At the HSE06 on r2SCAN geometries level, an In atom (neighbours O at 2.09, 2.14, 2.14, 2.14 and 2.15 Å; nearest metal In at 3.13 Å; 5.09 Å from the defect) at an O vacancy (charge +1; the missing O was bonded to 3 In; nearest metals In at 1.9 Å, In at 2.0 Å, In at 2.1 Å, In at 3.5 Å and In at 3.8 Å) in amorphous oxide of In and Zn in the atomic ratio 5:1 (remark: a learned potential made the glass; it may ionize in a larger cell; this form is never the stable one in HSE06) shows a spin-up minus spin-down s-electron count in the atomic PAW sphere of 0.005 electrons, a p component of the local spin magnetization in the PAW sphere of 0.001 electrons and a d contribution to the atomic spin moment inside the PAW sphere of 0.000 electrons. At the HSE06 on r2SCAN geometries level, an O atom (bonded to 1 Ga and 2 Zn; 3.86 Å from the defect) at interstitial H (charge +1; as a hydroxyl; nearest metals Zn at 2.4 Å, Zn at 2.6 Å, Zn at 2.6 Å, Zn at 3.0 Å and Ga at 3.0 Å) in amorphous oxide of Ga and Zn in the atomic ratio 1:5 (remark: such values missed their lab check; a learned potential made the glass) shows a ¹⁷O C_Q of 5.15 MHz. At the DFT-r2SCAN level, a Ga atom (neighbours O at 1.86, 1.89, 1.89, 1.94 and 2.03 Å; nearest metal Ga at 2.66 Å; 3.52 Å from the defect) at an O vacancy (charge +1; the missing O was bonded to 2 Ga; nearest metals Ga at 1.7 Å, Ga at 1.9 Å, Ga at 3.0 Å, Ga at 3.5 Å and Ga at 3.6 Å) in amorphous Ga2O3 (remark: not checked against measurements; a learned potential made the glass; this method's Ga and In couplings were 30 to 70% too small in two measured radicals; the isotropic part lacks core polarization; this form is never the stable one in HSE06) shows an A$_{iso}$(⁶⁹Ga) of -11.3 MHz, a ⁶⁹Ga hyperfine tensor eigenvalue closest to zero of -11.0 MHz, a ⁶⁹Ga hyperfine coupling A$_{yy}$ (intermediate-magnitude principal value) of -11.2 MHz and a ⁶⁹Ga hyperfine coupling A$_{zz}$ (largest-magnitude principal value) of -11.6 MHz. At the ωB97M-V/SMD//B3LYP-D4 level, H$_{3}$PO$_{4}$-assisted hydrolysis of the Ge–Si bond in the SiGe cluster model Ge(SiH$_{3}$)(OH)$_{2}$-SiH$_{3}$ in aqueous solution (3 further explicit waters, etchant at 1 mol/L, direct path with no adduct) (remark: this method missed its lab check) shows a G(reactant complex) − G(separated reactants) at 25 °C of 9.1 kJ/mol, a ΔG(separated reactants → TS1) at 25 °C for Ge–Si cleavage with Ge–O formation and H transfer of 174.6 kJ/mol, a ΔG(separated reactants → intermediate) at 25 °C, with the bond cleaved and a new substituent on the central atom of 165.1 kJ/mol, a ΔG(separated reactants → TS2) at 25 °C (H transfer) of 173.4 kJ/mol and a Gibbs free energy of the product complex relative to the separated reactants at 25 °C of -5.0 kJ/mol.